Formula; System; Theory; Remark; ¹⁷O quadrupole coupling constant (C_Q) [MHz]
amorphous InGaZnO4; "O atom (bonded to 2 In and 1 Ga; 2.87 Å from the defect) at an O vacancy holding one H (charge +1; as H on metal; the missing O was bonded to 2 In and 1 Ga; nearest metals Ga at 1.9 Å, In at 2.1 Å, In at 2.7 Å, In at 3.5 Å and In at 3.6 Å)"; HSE06 on r2SCAN geometries; "such values missed their lab check; a learned potential made the glass"; 5.71